an alpha-lithia(110) slab (thickness t = 11.3 Å) was studied in HSE, where its IP equals 5.86 eV.